DFT results

Formula & Case & Theory & Remark & Thermodynamically stable charge state over the entire 1L-MoS₂ band gap [e] \\
\hline
V_O near the a-Al₂O₃/1L-MoS₂ interface & at a depth of 5.2 Å in amorphous Al₂O₃ from interface 1, 3-fold coordinated by Al & r2SCAN+rVV10 & one site in one model; shallow levels aren't counted; a lower structure may be missing & 2 \\